DFT results

crystal, symmetry, system, functional, result
MnNi₅Sb, "P4/mmm, No. 123", "Re replacing Mn, 1 out of 4", DFT (PBEsol), DOS near E_F (about ±0.4 eV) 0.831 states/eV per atom; spin polarisation in the vicinity of the Fermi level 10.96 %; total magnetic moment per cell 14.27 Bohr magnetons; maximum spin magnetic moment on a single atom 3.285 Bohr magnetons
V2MnCo9, P4/mmm, -, DFT (PBEsol), DOS near E_F (about ±0.4 eV) 1.190 states/eV per atom; spin polarisation in the vicinity of the Fermi level 22.74 %; maximum spin magnetic moment on a single atom 1.913 Bohr magnetons
InGaNSb, "Pmn2₁, No. 31", -, DFT (PBEsol), DOS near E_F (about ±0.4 eV) 0.178 states/eV per atom
YCuIn, P31m, -, AM05, DOS near E_F (about ±0.4 eV) 0.500 states/eV per atom
Ti2Pt9Ge, P4/mmm, "neutral Ti-on-Pt antisite (site 2 of 4), 24-atom cell", DFT (r2SCAN), DOS near E_F (about ±0.4 eV) 0.599 states/eV per atom
SnGe11, P1, "Al substituting for Ge (site 9 of 11), 1 in 33", DFT (r2SCAN), DOS near E_F (about ±0.4 eV) 0.121 states/eV per atom
NbRhPtPd, "I4̄m2, No. 119", "Ir replacing Rh, 11.1% Ir substitution", r2SCAN+SOC, DOS near E_F (about ±0.4 eV) 0.637 states/eV per atom
rock-salt ZrN, Fm-3m, -, mBEEF, DOS near E_F (about ±0.4 eV) 0.322 states/eV per atom